Calculated properties

hexagonal Au2 C1 (space group No. 194), fixed Au2B cell / HSE06 / lowest optical phonon frequency at Γ (imaginary shown as negative) -36.75 cm-1
trigonal ordered ZnSe0.5Te0.5 (space group No. 156) / LDA / lowest optical phonon frequency at Γ (imaginary shown as negative) 45.10 cm-1